DFT results

Calculations on In₂Al₂S₅O (C2) (ε_[100] = +1%, uniaxial) with DFT (PBEsol) yield a lattice constant a of 10.84 Å, a lattice constant b of 6.092 Å, a c lattice constant of 6.423 Å, a density of 4.288 g cm⁻³, an average distance from each atom to its closest neighbor of 2.252 Å and a minimum first-shell distance around Al of 2.042 Å.

With PET-MAD-S 1.6+D3(BJ) (machine-learned potential), we obtain for 2H-AgGaO2 (P63/mmc) (-2.4% biaxial strain in the (0001) plane) a min. optical phonon freq. at Γ (imag. as negative) of 30.57 cm⁻¹.